Calculated properties

adsorbed SiH$_3$ on Si-terminated TaSi$_2$(10$\bar{1}$2) carrying 7.9 pre-adsorbed Br per nm², lateral cell area: 1.53 nm² by r2SCAN+rVV10//rev-vdW-DF2 (remark: the same calculation in rev-vdW-DF2 missed its lab check on clean surfaces; the surface itself rearranges; an adsorbed state may be short-lived; the layer has a lower arrangement that the search missed; may include a further rebuilding of the surface) → formation energy (against SiH4(g) and H2(g)) 0.65 eV, change in adsorption energy from the clean surface (positive if weaker) 1.62 eV
amorphous In-Ga-O with In:Ga = 1:5, O atom (bonded to 3 Ga; 2.52 Å from the defect) at an O vacancy (charge +2; the missing O was bonded to 2 In and 2 Ga; nearest metals Ga at 1.7 Å, Ga at 2.2 Å, In at 2.5 Å, In at 2.9 Å and Ga at 3.1 Å) by DFT (r2SCAN) (remark: such values missed their lab check; a learned potential made the glass; includes a lasting rearrangement of the glass) → quadrupole coupling C_Q of ¹⁷O 3.70 MHz, field-gradient asymmetry η 0.62
amorphous In-Ga-O with In:Ga = 1:2, O atom (bonded to 1 In and 2 Ga; 2.95 Å from the defect) at an O vacancy (charge +2; the missing O was bonded to 2 Ga; nearest metals Ga at 1.9 Å, Ga at 2.7 Å, Ga at 2.8 Å, In at 2.8 Å and Ga at 3.1 Å) by HSE06 on r2SCAN geometries (remark: such values missed their lab check; a learned potential made the glass) → quadrupole coupling C_Q of ¹⁷O 4.75 MHz
a single Ti adatom at an A step (with a square microfacet) of Re(0001) by transition-state theory on r2SCAN+rVV10 (remark: this method missed its lab check on barriers) → rate per path of hopping along the step's foot (25 °C) 1.7e+07 s⁻¹, rate per path of hopping along the step's foot (100 °C) 2.2e+08 s⁻¹, rate per path of hopping along the step's foot (250 °C) 3.9e+09 s⁻¹, rate per path of hopping along the step's foot (400 °C) 1.9e+10 s⁻¹
reaction Ir(MeCp)(chd)* → Ir(MeCp)* + chd* on Ir(111) precovered with 1.2 (MeCp) per nm², 1.61 nm² cell, chd: 1,3-cyclohexadiene by r2SCAN+rVV10//rev-vdW-DF2 (remark: the same calculation in rev-vdW-DF2 missed its lab check on clean surfaces' barriers; the path may rise further; any barrier to entering the layer is left out; only an estimate, as no saddle converged) → energy of the transition state relative to the gas-phase reactant -0.19 eV
single sodium adatom supported on monolayer HfS$_2$ in the 1T phase by transition-state theory on PBEsol with r2SCAN+rVV10's prefactor (remark: the same calculation in r2SCAN+rVV10 missed its lab check on barriers; only a scale, as the barrier is under 3 kT) → rate per path of hopping in the easiest direction (250 °C) 1.6e+11 s⁻¹, rate per path of hopping in the easiest direction (400 °C) 3.1e+11 s⁻¹
Au interstitial in a-Al$_2$O$_3$, net charge -1, Fermi energy at midgap, cell average over ground-state sites by r2SCAN+rVV10 on r2SCAN geometries (remark: not checked against measurements; a learned potential made the glass) → solution energy (against bulk Au) 2.57 eV, solution energy (against a free Au atom) -1.25 eV
sapphire (Al$_2$O$_3$), F substitutional on O paired with a Mg substitutional on Al, charge -1, spin 1/2, about C1 symmetry, nucleus: Al with 5 O at 1.83 to 2.04 Å, with the most spin by DD-PBE0 on HSE06 geometries (remark: this charge is never the stable one) → quadrupole coupling eQVzz/h of ²⁷Al -8.20 MHz, net spin on the atom (in its Voronoi cell) 0.299 electrons
uncovered (0001) face of cobalt, surface Co atom (bonded to 9 Co, and to O of the adsorbate; 0.1 Å above the adsorbate-free surface's top heavy atom; one of 2 alike) beside intact adsorbed tBuCOOH, surface coverage 1.19 nm⁻² by r2SCAN on r2SCAN+rVV10 geometries → Bader charge of Co (ground state) 0.13 e, Bader charge of Co (with the core hole, counting its charge) 0.02 e, local spin moment of Co (ground state) 1.89 μB, local spin moment of Co (with the core hole) 0.55 μB
orthorhombic HfSi$_2$ [Cmcm, no. 63], freestanding 2.43 nm thick membrane with (010) surface orientation, made, 16 atomic planes, Si termination top and bottom, bulk-truncated d$_{12}$(Si–Hf) = 2.10 Å, 300 K, I ∥ [100] by RPBE on rescaled r2SCAN geometries (remark: not checked against measurements) → ballistic conductance per width 13.5 G₀/nm, ballistic conductance per cross-sectional area 0.425 ×10¹⁵ S/m², ratio to the bulk's ballistic conductance per area 1.12, ratio to the bulk's conductivity (at the same constant relaxation time) 0.993
splitting of Ti(OH)F$_2$-OTi(OH)$_3$ (TiO$_2$ model cluster) at the Ti–O bond by H$_2$O$_2$ (its O–O bond remaining unbroken) under aqueous conditions, 3 extra explicit H2O, [etchant] = 1 M, incoming ligand coordinates to the metal first by ωB97M-V/C-PCM//B3LYP-D4 (remark: this method missed its lab check; the change with temperature is unreliable; the metal has fewer neighbors than in many solids, so may react far more easily than its film; the metal may hold too few waters; ωB97M-V's barriers on metals are below measured ones; forms with a further bridge, which can be much lower, were left out) → log10 of the Eyring rate per bond in s⁻¹ (80 °C, 1 mol/L of etchant) 6.7
initially bare MgO(100), after replacing 0.7 O per nm² by S, reaction O(surface) + H2S(g) → S(surface) + H2O(g), 1.41 nm² cell by HSE06//r2SCAN+rVV10 (remark: not checked against measurements) → mean reaction energy (from zero up to this coverage) 0.02 eV
SiO$_2$(101) (α-cristobalite, 4.9 single silanols/nm²), band of the antisymmetric C-H stretch of CH3 bonded to N (the lower in wavenumber of 2 such; 7 modes per cell) at the reacting site before the step O-Mo(NMe2)3* → O-MoH(NMe2)2* + MeN=CH2 (earlier: Mo(NMe2)4 binds at O-H and loses NMe2 as HNMe2), A$_{cell}$ = 1.6 nm² by r2SCAN+rVV10 (remark: such values missed their lab check in r2SCAN+rVV10) → harmonic wavenumber of the band's lowest mode 3000 cm-1, harmonic wavenumber of the band's highest mode 3048 cm-1
TiSi [Pnma], free-standing 1.75 nm thick (001) film, 28 atomic layers, both faces Si/Ti-terminated and cut 1.13 Å above the next Si/Ti layer, 300 K, current along [010], by projection on atomic spheres by DFT (r2SCAN) → share of the ballistic conductance (layer 13 from the top, Ti) 5.9 %, share of the ballistic conductance (layer 14 from the top, Si) 0.5 %
amorphous Ga-Zn oxide (Ga:Zn = 2:1), Ga atom (bonded to 5 O at 1.84 to 2.04 Å), defect-free, quenched sample 8 by HSE06 on r2SCAN geometries (remark: such values missed their lab check; a learned potential made the glass; the sign means little, as η is near 1) → quadrupole coupling C_Q of ⁷¹Ga -11.8 MHz
gaseous SiCpCl2, name: dichloro(cyclopentadienyl)silicon by binary-encounter-Bethe (BEB) theory on G0W0 levels//ωB97X-D3(BJ) (remark: not checked against measurements) → electron energy at the peak of the ionization cross section 68 eV